First-principles data

Ge-doped AlSb (F-43m, 6.25% of Sb sites substituted, 1.1×10²¹ cm⁻³), periodic array of neutral dopants, at the undoped r2SCAN+rVV10 lattice, no spin-orbit coupling by TASK on r2SCAN geometries (remark: the same calculation in HSE06 missed its lab check) → theoretical energy gap change due to doping, between the band edges of host character -0.059 eV
Tl-doped InP (F-43m, 6.1×10²⁰ cm⁻³, 3.12% of In sites substituted), periodic array of neutral dopants, at the undoped r2SCAN+rVV10 lattice, no spin-orbit coupling by r²SCAN (remark: the same calculation in HSE06 missed its lab check) → theoretical energy gap change due to doping, between the band edges of host character -0.062 eV
MgZnO2 (Pmc21) with Ga on 3.12% of the Mg sites (6.6×10²⁰ cm⁻³), ordered alloy, periodic array of neutral dopants, at the undoped r2SCAN lattice, no spin-orbit coupling by TASK on r2SCAN geometries (remark: the same calculation in HSE06 missed its lab check) → theoretical energy gap change due to doping, between the band edges of host character -0.136 eV
2H-MoSe2 (P63/mmc) with Br on 2.08% of the Se sites (6.7×10²⁰ cm⁻³), bulk layered crystal, periodic array of neutral dopants, at the undoped r2SCAN+rVV10 lattice, no spin-orbit coupling by LAK on r2SCAN+rVV10 geometries (remark: the same calculation in HSE06 missed its lab check) → theoretical energy gap change due to doping, between the band edges of host character -0.040 eV